Within DFT (r2SCAN), Sc6AgZn5 (Cmmm) (remark: metallic, and in good metals electrons carry most of the heat) is found to have a B/G ratio of 1.78, a longitudinal sound velocity of 5.29 km s⁻¹, a speed of sound (transverse waves) of 3.00 km s⁻¹, an average elastic wave velocity v_m of 3.33 km s⁻¹, a Debye temperature (Θ_D) of 374 K and a minimum lattice thermal conductivity of 0.89 W m-1 K-1.